Formula	Space group	Case	Theory	Remark	Result
interstitial Pt in amorphous Ni60Nb40	-	relaxed from the largest voids, mean over sites	r2SCAN	a learned potential made the glass	Pt Bader charge at the local minimum -1.30 e; V_B(Pt), relaxed site 19.1 Å3; on-site magnetic moment of platinum in its relaxed configuration 0 μB; separation of the platinum atom from its closest neighbor in the relaxed state 2.49 Å
cubic Mo3Si	Pm-3n	Pt_i migration	r2SCAN	-	Bader charge of Pt in the lowest-energy configuration -2.15 e; magnetic moment of Pt in the lowest-energy state 0 μB; relaxation volume in the lowest-energy state 25.1 Å3; nearest platinum-silicon separation in the lowest-energy state 2.14 Å; nearest platinum-molybdenum separation in the lowest-energy state 2.50 Å
Pt atom occupying an Ni site in amorphous Ni50Zr50	-	mean over sites	r2SCAN	a learned potential made the glass	Pt Bader charge -2.12 e; volume enclosed by the zero-flux surfaces around Pt 25.9 Å3; Pt magnetic moment 0 μB; NN distance around Pt 2.65 Å
bare Pt(111)	-	surface Pt atom (bonded to H and 9 Pt; level with the adsorbate-free surface's top heavy atom; one of 2 alike) beside reacted SiH(NMe2)3 (split into C6H18N3Si (on Pt) and H (on Pt)), coverage 0.94 per nm²	r²SCAN on r²SCAN+rVV10 geometries	other products may be lower	Q_Bader of Pt (ground state) -0.05 e; Q_Bader of Pt (final state, incl. core-hole charge) 0.02 e
cubic HfN	Fm-3m	added Pt atom, having taken the site of one N, which it pushed off	r2SCAN	-	net Bader charge of platinum -1.53 e; local magnetic moment on Pt 0 μB; relaxation volume 28.8 Å3; nearest Pt–N separation 2.00 Å; nearest Pt–Hf separation 2.43 Å
hexagonal TaN	P-62m	vacancy-mediated platinum diffusion, on Ta's site, paired with a vacancy of Ta	r2SCAN	-	Bader charge of Pt in the lowest-energy configuration -0.27 e; magnetic moment of Pt in the lowest-energy state 0 μB; relaxation volume in the lowest-energy state -2.4 Å3; nearest platinum-nitrogen separation in the lowest-energy state 2.13 Å; nearest platinum-tantalum separation in the lowest-energy state 2.50 Å